Calculated properties

When Hf3Se2 in I4/mmm is calculated with r2SCAN meta-GGA, the shear modulus μ is 40 GPa and the elastic modulus is 95 GPa.
When Zr₃₁TiN₃₂ in Pm3̄m, No. 221 is calculated with DFT (PBEsol), the shear modulus μ is 163 GPa and the elastic modulus is 407 GPa.
We ran r2SCAN+rVV10 on C₆H₇NBrCl in Pca2₁, No. 29 and found that its shear modulus μ is 6 GPa and its elastic modulus is 15 GPa.
When Ti₅Se₄ in I4/m, No. 87 is calculated with r2SCAN meta-GGA, the shear modulus μ is 41 GPa and the elastic modulus is 100 GPa.
When ScMg₂Cu in Cmcm, No. 63 is calculated with r2SCAN meta-GGA, the shear modulus μ is 28 GPa and the elastic modulus is 74 GPa.
We ran r2SCAN+rVV10 on ordered SrSe₀.₂₅S₀.₇₅ in C2/m, No. 12 and found that its shear modulus μ is 35 GPa and its elastic modulus is 85 GPa.
When Y3Hf4N8 in C2/m is calculated with r2SCAN meta-GGA, the shear modulus μ is 148 GPa and the elastic modulus is 357 GPa.
We ran r2SCAN meta-GGA on tyrrellite (CuCo₂Se₄) and found that its shear modulus μ is 37 GPa and its elastic modulus is 100 GPa.
When NaPtGe in Pnma, No. 62 is calculated with r2SCAN meta-GGA, the shear modulus μ is 32 GPa and the elastic modulus is 87 GPa.
We ran r2SCAN meta-GGA on NaSrHfNbO₆ in F4̄3m, No. 216 and found that its shear modulus μ is 105 GPa and its elastic modulus is 265 GPa.
We ran r2SCAN+rVV10 on LiZn2GaSe4 in I-42m and found that its shear modulus μ is 25 GPa and its elastic modulus is 64 GPa.
When P₂Se₃ in P2₁/c, No. 14 is calculated with r2SCAN+rVV10, the shear modulus μ is 12 GPa and the elastic modulus is 31 GPa.
When GdCo₂B₂C in I4/mmm, No. 139 is calculated with r2SCAN meta-GGA, the shear modulus μ is 86 GPa and the elastic modulus is 223 GPa.
When Pr₂Rh₃Ge in R3̄m, No. 166 is calculated with r2SCAN meta-GGA, the shear modulus μ is 44 GPa and the elastic modulus is 118 GPa.
We ran r2SCAN meta-GGA on UFeZn₂ in P2₁/m, No. 11 and found that its shear modulus μ is 50 GPa and its elastic modulus is 129 GPa.
We ran r2SCAN meta-GGA on NiRh₂InB in P4/mmm, No. 123 and found that its shear modulus μ is 89 GPa and its elastic modulus is 234 GPa.
We ran r2SCAN meta-GGA on Sr23MgHf4O32 in Cmmm and found that its shear modulus μ is 58 GPa and its elastic modulus is 144 GPa.
When purple plague (AuAl₂) is calculated with r2SCAN meta-GGA, the shear modulus μ is 43 GPa and the elastic modulus is 114 GPa.
When Ag₁₆Be₇PdGe₈S₃₂ in C2, No. 5 is calculated with r2SCAN meta-GGA, the shear modulus μ is 20 GPa and the elastic modulus is 55 GPa.
When RbPt5Ge3 in Cmcm is calculated with r2SCAN meta-GGA, the shear modulus μ is 44 GPa and the elastic modulus is 118 GPa.
We ran r2SCAN meta-GGA on Nb3Be3Ga2 in Cmcm and found that its shear modulus μ is 121 GPa and its elastic modulus is 291 GPa.
We ran r2SCAN+rVV10 on Ba₂Ca₂Bi₃ in C2/m, No. 12 and found that its shear modulus μ is 15 GPa and its elastic modulus is 39 GPa.
We ran r2SCAN meta-GGA on ZnSiBi₂ in I4̄2d, No. 122 and found that its shear modulus μ is 25 GPa and its elastic modulus is 64 GPa.
When Cu₂MgO₄ in I4₁/a, No. 88 is calculated with r2SCAN meta-GGA, the shear modulus μ is 71 GPa and the elastic modulus is 184 GPa.